DFT results

At the r2SCAN level, AlHfSr₂O₆ (space group Fm3̄m) shows a formation energy of -3.2 eV per atom.
According to PET-MAD-S 1.6 (machine-learned potential), Zn₂HgSSe₂ (space group P3m1) has a bulk modulus of 58 GPa.
At the PBEsol0 level, AlN (space group F4̄3m) shows a calculated band gap of 5.2 eV. When it is measured, the band gap is 5.34 eV (zinc blende, indirect).
At the r2SCAN level, Ru₂Mg₂P (space group P4/mbm) shows a lattice constant a of 6.004 Å, a lattice constant c of 4.340 Å, a density of 5.981 g/cm³ and a mean distance to the nearest neighbour of 2.438 Å.
At the PBEsol level, ordered Sn₀.₃₇₅Si₀.₁₂₅Ge₀.₅ (space group Cm) (remark: without LO-TO splitting) shows a highest zone-center phonon of 332 cm⁻¹.
At the HSEsol level, AlGe (space group P1̄) (remark: doubtful) shows a calculated smallest direct gap of 0.963 eV.
At the r²SCAN+rVV10 level, NaLi2AlF6 (space group R-3) shows a volume of 10 Å³ per atom.
According to vdW-DF2, PtBa₃N (space group Pm3̄m) (remark: without LO-TO splitting) has a highest zone-center phonon of 115 cm⁻¹.
At the LDA level, ordered Zn₀.₂₅Cd₀.₇₅Te (space group P3m1) shows an elastic Debye temperature of 166.9 K.
According to PBEsol, GaLiF₄ (space group Cmmm) has a formation energy of -2.8 eV per atom.
According to PET-MAD-S 1.6 (machine-learned potential), AgY₂Li (space group P4/mmm) has a formation energy of -0.1 eV per atom.
According to r2SCAN, HfTiB4 (space group Immm) has a formation energy of -1.1 eV per atom.
At the HSE06 level, Ni₂S (space group Cmcm) shows a density of states within about 0.2 eV of the Fermi level of 0.490 states/eV per atom.
At the rVV10 level, InAlO₂Cl₂ (space group Pmm2) (remark: without LO-TO splitting) shows a highest zone-center phonon of 700 cm⁻¹.
At the PBEsol level, SnAg₂CaTe₄ (space group I4̄2m) shows a formation energy of -0.4 eV per atom.
At the BLYP level, RuHf₂Ta₂ (space group I4/mmm) shows a density of states within about 0.2 eV of the Fermi level of 1.248 states/eV per atom.